According to HSE06-D3//r2SCAN+rVV10, hydroxylated α-Al2O3(0001) (15.3 bridging OH per nm²) with adsorbed TaBr5 (coverage 0.73 per nm², reacted: TaOHBr5 (with OH from the surface, unbound)) (remark: not checked against measurements; other products may be lower) has a reactive adsorption energy from the gas (negative if exothermic) of -1.70 eV.
At the HSE06-D3//r2SCAN+rVV10 level, H2O2 on a clean silicon (100) surface, p(2×2) reconstruction with asymmetric (buckled) dimers (coverage 0.85 per nm², reacted: split into 2 × OH (on Si), 1 O-O bond opened) (remark: the same calculation in r2SCAN+rVV10 missed its lab check; other products may be lower) shows a reactive adsorption energy from the gas (negative if exothermic) of -6.77 eV.
At the RPBE-D3//r2SCAN+rVV10 level, N2O on the (101) surface of α-cristobalite SiO2 carrying 4.9 Si–CH3 groups per nm² (coverage 0.61 per nm², reacted: CH3N2O (with CH3 from the surface, on Si)) (remark: not checked against measurements; other products may be lower) shows a reactive adsorption energy from the gas (negative if exothermic) of -0.19 eV.
At the rev-vdW-DF2//r2SCAN+rVV10 level, SiBr4/a-HfO2 with 6.7 surface OH groups per nm² (coverage 0.84 per nm², reacted: split into SiBr3 (on O) and Br (on Hf), 1 Br-Si bond opened) (remark: not checked against measurements; one small patch, and a learned potential made the glass; other products may be lower) shows a reactive adsorption energy from the gas (negative if exothermic) of -2.06 eV.